GGA-PBEsol gives Cr3 N6 Nb2 W1 in Cmmm a volume of 9.6 Å3/atom.